BGaP₂ [R3m]
functional: HSE06@PBE
theoretical lowest direct bandgap: 2.103 eV